Calculated properties

PBE gives Al substituting for Ge in Cu2FeGeS4 (I-42m) (1 in 4) (remark: not the ground state) a substitution energy of -1.8 eV. PET-MAD-S 1.6 (machine-learned potential) gives P substituting for N (site 3 of 4) in Hf8N5 (P-4m2) (1 in 10) a substitution energy of 3.0 eV. PBE+D3(BJ) gives As substituting for Te (site 1 of 6) in Bi3SbTe6 (P1) (1 in 18) (remark: doubtful) a substitution energy of 0.9 eV. r2SCAN gives vanadium incorporated on the tantalum sublattice in TaNb2WRu2 (P4mm) (1/4 substitution) a substitution energy of 0.3 eV. r2SCAN predicts that vanadium incorporated on the titanium sublattice in TiSnSe4 (P3m1) (1/4 substitution) (remark: doubtful: it includes the strain energy of another functional's geometry) has a substitution energy of 1.7 eV. PBEsol predicts that Cd(Ga) (site 2 of 2) in Ga2AlAs3 (P63mc) (1/12 substitution) has a substitution energy of 1.1 eV. AM05 predicts that Ga(Al) in ordered Sc0.5In0.25Al0.25N (C2/m) (1/4 substitution) (remark: doubtful: it includes the strain energy of another functional's geometry) has a substitution energy of 2.0 eV. PBE+D3(BJ) gives Cl substituting for S in PtSSe (P-3m1) (1 in 8) a substitution energy of 0.6 eV. LDA gives Sb(Te) (next to 3 Au and 1 In) in AuInTe2 (R3m) (1/14 substitution) (remark: doubtful: it includes the strain energy of another functional's geometry) a substitution energy of 0.3 eV. revPBE predicts that Bi(Te) (10-fold site) in K5Te3 (P-1) (1/12 substitution) (remark: doubtful: it includes the strain energy of another functional's geometry) has a substitution energy of 2.0 eV. PBE gives Sn(Ti) in ordered Hf0.4Zr0.2Ti0.4N (C2/m) (1/6 substitution) (remark: doubtful: it includes the strain energy of another functional's geometry) a substitution energy of 6.7 eV. r2SCAN gives Mn(Li) in LiSr3SbO6 (R-3c) (1/4 substitution) a substitution energy of 3.0 eV. optB86b-vdW gives Bi(Ge) in A15 triniobium germanide (1/8 substitution) (remark: doubtful: it includes the strain energy of another functional's geometry) a substitution energy of 1.3 eV. optB88-vdW gives Sn(Sb) (site 1 of 2) in ordered Ga0.2Al0.8As0.6Sb0.4 (Cm) (1/6 substitution) (remark: doubtful: it includes the strain energy of another functional's geometry) a substitution energy of 1.1 eV. MACE-MPA-0 (machine-learned potential) predicts that Fe substituting for Ta in TaMoSe4 (P-6m2) (1 in 4) (remark: doubtful: it includes the strain energy of another functional's geometry) has a substitution energy of 1.9 eV. PET-OMat-S (machine-learned potential) predicts that Bi(Sn) in MgSnSb2 (R3m) (1/7 substitution) has a substitution energy of 0.5 eV. RPBE predicts that Si(C) in titanium aluminium carbide 312 MAX phase (1/16 substitution) (remark: doubtful: it includes the strain energy of another functional's geometry) has a substitution energy of 3.5 eV. PBEsol predicts that Mg(Al) (site 1 of 7) in Al7P2As5 (R3m) (1/21 substitution) (remark: doubtful: it includes the strain energy of another functional's geometry) has a substitution energy of 0.9 eV. r2SCAN gives Au substituting for Zn in Cu2ZnGeTe4 (I-4) (1 in 5) (remark: doubtful) a substitution energy of 1.0 eV. r2SCAN predicts that P(O) (site 6 of 6) in ordered In0.5Ga1.5O3 (Cm) (1/18 substitution) has a substitution energy of 5.3 eV. PBE gives As(Sb) in pyrargyrite silver orthothioantimonite (1/6 substitution) a substitution energy of 0.3 eV. r2SCAN+SOC gives Mg(Sc) in YScIn2N4 (R-3m) (1/4 substitution) (remark: doubtful: it includes the strain energy of another functional's geometry) a substitution energy of 3.7 eV. TPSS predicts that Zn(Al) (site 1 of 2) in InAl2P3 (P3m1) (1/8 substitution) (remark: doubtful: it includes the strain energy of another functional's geometry) has a substitution energy of 1.5 eV. LDA predicts that P(O) in SrHfCO (R3m) (1/7 substitution) (remark: doubtful: it includes the strain energy of another functional's geometry) has a substitution energy of 5.6 eV. PBE gives Ta(Zr) (site 1 of 2) in ZrSiC2 (P3m1) (1/8 substitution) a substitution energy of 0.2 eV. PET-OMAD-S (machine-learned potential) gives B substituting for Si (site 2 of 4) in Si3C2Ge (Pmm2) (1 in 12) a substitution energy of 0.1 eV. r2SCAN+D4 gives Te substituting for Sb in In3AsSb2 (Cm) (under +2.25% of biaxial strain in the (001) plane, 1 in 10) (remark: doubtful: it includes the strain energy of another functional's geometry) a substitution energy of -0.2 eV. PBE+rVV10L gives P(Ge) (next to 4 Ge) in ordered Ge0.4Si0.6 (C2/m) (1/12 substitution) (remark: doubtful: it includes the strain energy of another functional's geometry) a substitution energy of 0.4 eV. SevenNet-l3i5 (machine-learned potential) predicts that Mn(Co) in A15 V3Co (1/8 substitution) has a substitution energy of -0.1 eV. PBEsol gives Sb(Sn) in SnMgO2 (P21/m) (1/8 substitution) a substitution energy of 1.3 eV. vdW-DF-cx gives La(Sr) in cubic perovskite strontium titanium trioxide (1/8 substitution) (remark: doubtful: it includes the strain energy of another functional's geometry) a substitution energy of -0.8 eV. PBEsol predicts that Ag(Cd) in Nb2Cd3P4 (P-43m) (1/12 substitution) has a substitution energy of -0.2 eV.